We ran rev-vdW-DF2 on the band of the antisymmetric Hf-O stretch of OH bonded to Hf (mixed with the bend of OH bonded to Hf; the higher in wavenumber of 2 such; one mode per cell) at the reacting site before the step O-H* + O-Hf(OH)3* → (O)2Hf(OH)2* + H2O (earlier: HfCl4 binds at O-H and loses Cl as HCl, then H2O replaces the grafted group's Cl with OH, releasing HCl (three times)) on hydroxylated α-Al2O3(0001) (15.3 bridging OH/nm²) (in-plane cell area of 1.4 nm²) and found that its average bond length for the stretching mode is 2.005 Å.

We ran RPBE//r2SCAN+rVV10 on the reaction O-W(NtBu)2(NMe2)* + NH3 → O-W(NtBu)(NH2)(NHtBu)(NMe2)* (addition across a double bond; following O-H* + W(NtBu)2(NMe2)2 → O-W(NtBu)2(NMe2)* + HNMe2; the grafted W is bonded to one O of the surface) on (101) surface of α-cristobalite SiO2 with 4.9 Q³ silanols per nm² (in-plane supercell area of 1.63 nm²) (remark: not checked against measurements) and found that its reaction energy relative to the separated reactants is 0.92 eV and its ΔEr (separated reactants → product) at the best site found is 0.70 eV.

When an ordered monolayer of the phosphonic acid C10H6F17O3P (R-PO(OH)2 → RPO3H* + ½ H2, R = 1H,1H,2H,2H-perfluorodecyl) on adsorbate-free RuAl(110) (molecules packed at 2.66 per nm², 1 to a cell) is calculated with optB88-vdW on rev-vdW-DF2 geometries (remark: not checked against measurements; r2SCAN+rVV10's magnetism here may be an artefact; noisy by about 0.05 eV), the work function of the bare surface is 4.91 eV.

When an adlayer of atomic Ni on Al-terminated NiAl(100) (1.0 nm² cell) is calculated with rev-vdW-DF2, the electron work function at a surface coverage of 23.1 nm⁻² is 4.91 eV and the mean atoms-in-molecules (Bader) net charge per adsorbate at 23.1 per square nanometre is -0.49 e.